Crystal & Symmetry & Method & Bulk modulus K [GPa] \\
\hline
K2CuTaSe4 & Fddd, orthorhombic & r2SCAN+rVV10 & 23 \\
Cs2LiLuI6 & Fm-3m & r2SCAN+rVV10 & 18 \\
SrPtIn3 & I4mm, tetragonal & DFT-r2SCAN & 62 \\
Rb2AgTaS4 & Fddd, orthorhombic & r2SCAN+rVV10 & 20 \\
Cs2LiScI6 & Fm-3m, cubic & r2SCAN+rVV10 & 19 \\